{"formula": "SrCaZn2O4", "sg": "P21/c", "xc": "DFT (r2SCAN)", "B0 [GPa]": 82}
{"formula": "orthorhombic GaSbSe", "sg": "Pnma", "xc": "hybrid DFT (HSE06)", "calculated Eg^dir [eV]": 1.38}
{"formula": "trigonal LiSrAsO4", "sg": "P31c", "xc": "DFT (r2SCAN)", "B0 [GPa]": 67}
{"formula": "trigonal yttrium scandium selenide (YSc2Se3)", "sg": "P-3m1", "xc": "linear response in r2SCAN", "EPC constant λ": 1.18}